Computed values

With OFR2, we obtain for Sc2GeTe [P3m1] a D(E) averaged from about 0.2 eV below to about 0.2 eV above EF of 0.474 states/eV per atom.
With r2SCAN, we obtain for ErIrSi3 [I4mm, tetragonal] a D(E) averaged from about 0.2 eV below to about 0.2 eV above EF of 1.102 states/eV per atom, a spin polarization near EF of -79.25 % and a largest atomic spin magnetic moment of 2.566 μ_B.
Calculations on V3Al [P4/mmm] with r2SCAN yield a D(E) averaged from about 0.2 eV below to about 0.2 eV above EF of 0.780 states/eV per atom, a mean Fermi velocity ⟨vF⟩ of 2.338 10⁵ m/s and an energy relative to the P63/mmc phase of -75.70 meV per atom.
With r2SCAN, we obtain for Ti5Al2C2N [R-3m, rhombohedral] a D(E) averaged from about 0.2 eV below to about 0.2 eV above EF of 0.393 states/eV per atom.